With optB88-vdW on rev-vdW-DF2 geometries, we obtain for an ordered monolayer of the thiol C12H26S (R-SH → RS* + ½ H2, R = dodecyl) on unmodified aluminum (111) (3.63 molecules per nm², 1 per cell) (remark: this kind of calculation missed its lab check; such changes were mostly too negative; noisy by about 0.05 eV; a thicker slab binds a little more weakly) a ΔΦ of -0.80 eV.

With LAK ΔSCF on r²SCAN geometries, we obtain for an O atom (neighbours Ga at 1.94 Å (which has 3 O), Ga at 1.94 Å (5 O), In at 2.12 Å (6 O); 3.54 Å from the defect) at an O vacancy (charge 0; the missing O was bonded to 3 Ga; nearest metals Ga at 1.9 Å, Ga at 2.2 Å, Ga at 2.4 Å, Ga at 2.6 Å and Ga at 3.9 Å) in indium gallium oxide (amorphous, 1 In per 5 Ga) (remark: not checked against measurements; a learned potential made the glass) a XPS chemical shift ΔEb of the O 1s level relative to its mean in the defect-free film of -1.06 eV.

With HSE, we obtain for O vacancy with added F near the amorphous ZrO₂/amorphous Al₂O₃ interface (1.9 Å into the amorphous Al2O3 from interface 1) (remark: one site in one model) a M_tot (spin) for charge state +1 of 0.00 μB, a nearest-neighbor distance of the F atom, to Al, charge state +1 of 1.752 Å and a partial charge of the fluorine atom from intrinsic atomic orbitals, charge state +1 of -0.48 e.

Calculations on the reaction Si3H8(g) → Si3H7* + H* (dissociative adsorption) at two bonded surface atoms (bare Ge and bare Ge) on Ge(110) surface with all other surface sites capped by H (1.36 nm² cell) with transition-state theory on RPBE//r²SCAN+rVV10 (remark: r2SCAN+rVV10 missed its lab check on barriers; a lower path may exist) yield a log₁₀ of the rate of crossing the barrier from the gas, per free site, in s⁻¹, at p = 1 Torr and T = 300 °C of -10.7, a log₁₀ of the rate of crossing the barrier from the gas, per free site, in s⁻¹, at p = 1 Torr and T = 400 °C of -9.0 and a log₁₀ of the rate of crossing the barrier from the gas, per free site, in s⁻¹, at p = 1 Torr and T = 500 °C of -7.8.